crystal	symmetry	functional	remark	net spin moment [μ_B/atom]
FeV3(PO4)6	R3	r2SCAN+U	the magnetic order is undecided	0.15
MgV2Mo2S8	Imm2	DFT (r2SCAN)	-	0.00
chalcopyrite-type CuN₂P	-	DFT (r2SCAN)	-	0.00
BiSbTe3	P2/m	r2SCAN+rVV10	-	0.00
MnP-type FeAs	Pnma	DFT (r2SCAN)	-	0.00
CuDyGa₃	I-4m2	DFT (r2SCAN)	4f moments left out	0.00
CsCdAsO4	P21/m	DFT (r2SCAN)	-	0.00
ordered Ba₀.₂Sr₀.₈O	R-3m	r2SCAN+rVV10	-	0.00
Mo₅O₈Sr	P2₁/c	hybrid DFT (HSE06)	-	0.00
Mo₄Ti	R-3m	DFT (r2SCAN)	-	0.00
InAlSeS2	P61	hybrid DFT (HSE06)	-	0.00
Rh₄SbZn₃	Im-3m	DFT (r2SCAN)	-	0.00